Simulation summary

Within DFT-PBEsol, a single Mo adatom on α-cristobalite SiO2(101) with 4.9 F per nm² (unreacted with the surface) (remark: the same calculation in r2SCAN+rVV10 missed its lab check; rests on an intact structure that is metastable against reacting with the surface) is found to have a binding energy against the free atom (positive if bound) of 0.06 eV.
Within rev-vdW-DF2, RhCl on CN-precovered Rh(111) (2.0 CN/nm²) (1.01 nm² cell) (remark: this method missed its lab check on clean surfaces) is found to have a formation energy (against Rh(s), HCl(g) and H2(g)) of -1.04 eV and a change in adsorption energy from the clean surface (positive if weaker) of -1.27 eV.
Within r²SCAN+rVV10, a 6-atom Bi cluster on Si(111), with one H on each top Si atom (lowest form found, unreacted with the surface) (remark: this method missed its lab check; rests on an intact structure that is metastable against reacting with the surface; the program warned about an electronic state) is found to have an energy to detach one atom as an isolated adatom of 2.31 eV.
the gas-phase silylation reaction SiH3N(CH3)2 + SiH2Cl2 → CH3N(CH3)SiH2SiHCl2 + H2 was studied in transition-state theory with Eckart tunneling on PW6B95-D3(BJ)//ωB97X-D3(BJ) (remark: not checked against measurements), where its log10 of the rate constant in cm³ molecule⁻¹ s⁻¹ (100 °C, high-pressure limit) equals -44.0, its log10 of the rate constant in cm³ molecule⁻¹ s⁻¹ (200 °C, high-pressure limit) equals -37.9, its log10 of the rate constant in cm³ molecule⁻¹ s⁻¹ (300 °C, high-pressure limit) equals -34.0 and its log10 of the rate constant in cm³ molecule⁻¹ s⁻¹ (400 °C, high-pressure limit) equals -31.2.
Within HSE06 on r²SCAN geometries, a Ga atom (bonded to 5 O; 3.35 Å from the defect) at an O vacancy (charge 0; the missing O was bonded to 1 In and 2 Ga; nearest metals Ga at 1.2 Å, In at 1.9 Å, Ga at 2.1 Å, Ga at 3.3 Å and Zn at 3.4 Å) in amorphous 2:1:2 indium-gallium-zinc oxide (remark: such values missed their lab check; a learned potential made the glass; it may ionize in a larger cell; the sign means little, as η is near 1) is found to have a quadrupole coupling C_Q of ⁷¹Ga of -15.5 MHz.
Within RPBE on rescaled r²SCAN geometries, the B-C pair (interstitial B and interstitial C) in Cu in Fm-3m (108-site supercell) (remark: not checked against measurements; the lone B has another site of nearly the same energy) is found to have a binding energy (of the most stable configuration found, positive if they attract) of 0.330 eV.
A Si atom (bonded to 3 O at 1.61 to 1.66 Å and 1 Si at 2.51 Å; 1.2 Å from the defect's centre; 2.4 Å into the amorphous SiO2 from the Si/SiO2 interface at the channel's upper face) at an O vacancy (charge 0; 2.2 Å into the amorphous SiO2 from the Si/SiO2 interface at the channel's upper face) in a stack of Si(001)/SiO2/HfO2 stack was studied in HSE06 ΔSCF (remark: atoms' shifts narrowly missed their lab check; one small model of the interface; the frozen core made Si's shifts 12% too large in test molecules; includes this model's interface dipole), where its core-level Si 2p binding-energy shift (relative to the mean line inside the Si without the defect) equals 3.08 eV.
Within rev-vdW-DF2, MoO2Cl* → MoOCl* + O* on Mo(321) (remark: this method puts whole depositions too far uphill) is found to have a reaction energy (each species adsorbed separately) of -0.38 eV.
P42/nmc-phase Hf0.5Zr0.5O2 whose cation sites are 3.12% Ba and whose O sites are 1.56% vacant, the vacancies compensating the dopant (clamped to the polar phase's (001) plane at -3% biaxial strain, in its own lowest orientation, one quasi-random Zr16Hf15BaO63 cell) was studied in DFT-PBEsol (remark: not checked against measurements; the tetragonal cell is distorted, and is tetragonal only on average), where its calculated band gap (counting any defect levels) equals 3.93 eV.
The reaction O-[C3H9Si]* + MoCl5 → O-MoCl4* + [C3H9Si]Cl at a full inhibitor layer of (dimethylamino)trimethylsilane (bound by SiMe3(NMe2) + H* → SiC3H9* + C2H7N; 3.0 per nm²), less one molecule per cell, on hydroxylated m-ZrO2(-111) surface (4.5 bridging OH/nm²) (1.33 nm² cell, gas at 10 Pa) was studied in transition-state theory on HSE06-D3(BJ)//r²SCAN+rVV10 (remark: not checked against measurements; an unconfirmed saddle; other bonds change too; with estimated vibrations), where its log10 of the net rate per site in s⁻¹, ignoring competing reactions (250 °C) equals 0.4, its log10 of the net rate per site in s⁻¹, ignoring competing reactions (400 °C) equals 3.2 and its log10 of the net rate per site in s⁻¹, ignoring competing reactions (550 °C) equals 3.9.
gaseous RhCp(NH3) (name: ammine(cyclopentadienyl)rhodium) was studied in ωB97M-V//ωB97X-D3(BJ) (remark: not checked against measurements; the ion is at best metastable; a dipole-bound anion wouldn't show in this basis), where its adiabatic electron affinity (the anion is rearranged) equals -0.03 eV.
A C–H defect pair (C_Si–H_i) in 4H-silicon carbide in No. 186 (4H polytype, charge 0, spin 1/2, on the hexagonal site of Si, about Cs symmetry, nucleus: H with 1 C at 1.09 Å, part of the defect, 1.65 Å from the atom with the most spin) was studied in DD-PBE0 on HSE06 geometries, where its isotropic ¹H hyperfine coupling a equals -24.7 MHz, its axial ¹H hyperfine coupling b (A∥ = a + 2b) equals 22.1 MHz and its net spin on the atom (in its Voronoi cell) equals 0.053 electrons.
Within B2GP-PLYP-D3(BJ)//ωB97X-D3(BJ), the gas-phase dissociative ionization e⁻ + Hf(NEt2)2 → Hf(NEt2)⁺ + NEt2 + 2 e⁻ (remark: not checked against measurements) is found to have a thermochemical threshold energy at 0 K of 9.57 eV.
Within DFT-PBEsol, GaN:Sc (layered hexagonal, planarity enforced, 41.7% of cation sites, adjacent (0001) planes filled sequentially) (stress-free, Ga28Sc20N48 cell) (remark: not checked against measurements) is found to have an energy relative to the wurtzite phase of 133.0 meV per formula unit.
gaseous Hf(OMe)4 (name: tetramethoxohafnium) was studied in binary-encounter-Bethe (BEB) theory on Hartree-Fock orbitals with an ωB97M-V threshold (remark: not checked against measurements; Hartree-Fock's electronic state may differ from DFT's), where its total electron-impact ionization cross section at 70 eV equals 21.3 Å², its total electron-impact ionization cross section at 100 eV equals 21.3 Å², its total electron-impact ionization cross section at 200 eV equals 17.7 Å², its total electron-impact ionization cross section at 500 eV equals 10.7 Å² and its total electron-impact ionization cross section at 1000 eV equals 6.59 Å².
Within DFT-r2SCAN, an In atom (bonded to 5 O and 1 H; to 6 O without the defect; 1.99 Å from the defect) at an O vacancy holding one H (charge +1; as H on metal; the missing O was bonded to 4 In and 1 Zn; nearest metals Zn at 1.9 Å, In at 2.4 Å, In at 2.6 Å, In at 2.8 Å and In at 2.8 Å) in amorphous In-Zn oxide (In:Zn = 5:1) (remark: such values missed their lab check, which had only other elements; a learned potential made the glass) is found to have a quadrupole coupling C_Q of ¹¹⁵In of 201 MHz and a field-gradient asymmetry η of 0.83.